Calculations on ordered Mg0.5Zn0.5S0.5Se0.5 [#10] with PET-OMat-S (machine-learned potential) yield a formation enthalpy of -0.87 eV per atom.
Calculations on AgGaSnSe4 [Imma] with AM05 (remark: doubtful: it includes the strain energy of another functional's geometry) yield a formation enthalpy of -0.34 eV per atom.
With SevenNet-l3i5 (machine-learned potential), we obtain for intermetallic Co2Ni2IrAl5 [#10] a formation enthalpy of -0.73 eV per atom.
With LDA, we obtain for PbZrP2O8 [C2/m] (remark: doubtful: it includes the strain energy of another functional's geometry) a formation enthalpy of -2.72 eV per atom.
With PBEsol, we obtain for intermetallic Ti4WCu3 [#123] a formation enthalpy of -0.05 eV per atom.
Calculations on intermetallic PdAg2Cu3Sn6 [#156] with HSE06 (remark: doubtful: it includes the strain energy of another functional's geometry) yield a formation enthalpy of -0.09 eV per atom.
With PBEsol, we obtain for Zn3Ga3Si2TaO14 [#150] a formation enthalpy of -2.12 eV per atom.
Calculations on lanthanum yttrium oxide (LaYO3) [#146] with r2SCAN yield a formation enthalpy of -3.79 eV per atom.
With PBEsol, we obtain for Mn2CoAl3 [P4/mmm] a formation enthalpy of -0.37 eV per atom.
With optB88-vdW, we obtain for intermetallic Sc4PdAu2Ga [#166] (remark: doubtful: it includes the strain energy of another functional's geometry) a formation enthalpy of -0.84 eV per atom.
Calculations on Ca2SF2 [#164] with r2SCAN yield a formation enthalpy of -3.50 eV per atom.
With PBEsol, we obtain for HAlSeO5 [C2/c] a formation enthalpy of -1.53 eV per atom.